First-principles data

compound & functional & remark & result \\
\hline
CH$_{3}$OH* + F* → CH$_{3}$O* + HF* step on the (0001) surface of Ru & harmonic transition-state theory on rev-vdW-DF2 & this method missed its lab check on barriers; a lower minimum lies just before the saddle & log10 of the forward rate constant in s⁻¹ (200 °C, per site at unit coverages) 11.4; log10 of the forward rate constant in s⁻¹ (300 °C, per site at unit coverages) 11.7; log10 of the forward rate constant in s⁻¹ (400 °C, per site at unit coverages) 11.9 \\
the reaction CH3OH* + Br* → CH3O* + HBr* on Mo(321) & harmonic transition-state theory on r2SCAN+rVV10//rev-vdW-DF2 & the same calculation in rev-vdW-DF2 missed its lab check on barriers & log10 of the forward rate constant in s⁻¹ (200 °C, per site at unit coverages) 0.7; log10 of the forward rate constant in s⁻¹ (300 °C, per site at unit coverages) 2.8; log10 of the forward rate constant in s⁻¹ (400 °C, per site at unit coverages) 4.3; log10 of the backward rate constant in s⁻¹ (300 °C, per site at unit coverages) 11.3 \\